First-principles data

At the r²SCAN level, interstitial N in β-Si3N4 (P63/m) (charge -1, on the N site with 3 Si at 1.73 to 1.74 Å) shows a Q_N (Bader, single atom at r = 2.5 Å from the defect centre) of -2.29 e, a Q_Si (Bader, single atom at r = 2.6 Å from the defect centre) of 3.08 e, a 3-atom average of the N net atomic charge (Bader) at 2.7 Å from the defect center of -2.31 e, a Q_N (Bader, single atom at r = 2.8 Å from the defect centre) of -2.31 e, a Q_Si (Bader, single atom at r = 2.9 Å from the defect centre) of 3.08 e and a Q_N (Bader, single atom at r = 3.0 Å from the defect centre) of -2.30 e. At the r2SCAN on r2SCAN+rVV10 geometries level, a surface N atom (bonded to 2 H and Al, and to Al of the adsorbate; donating 2 H bonds to N; 0.1 Å above the adsorbate-free surface's top heavy atom) beside intact adsorbed AlMe2(OiPr) on AlN(0001) with 0.75 ML NH2 and 0.25 ML NH3 together capping every top Al atom (adsorption density 1.00 nm⁻²) (remark: the slab has an unscreened polarization field) shows a net Bader charge of the nitrogen atom in the ground state of -1.76 e and a q_Bader(N) with the core hole (hole charge included) of -1.50 e. According to r2SCAN on r2SCAN+rVV10 geometries, an N atom (in C8H26N4Zr; bonded to H, 2 C and Zr; donating an H bond to O) of reacted Zr(NMe2)4 (turned into C8H26N4Zr (with H2 from the slab, on O)) on low-cristobalite SiO2 (101) facet terminated by single silanols at 4.9/nm² (adsorption density 0.61 nm⁻²) (remark: other products may be lower) has a net Bader charge of the nitrogen atom in the ground state of -1.25 e, a q_Bader(N) with the core hole (hole charge included) of -1.22 e and a Bader electrons gained by the adsorbate upon core-hole creation (overestimates the charge transfer) of 0.13.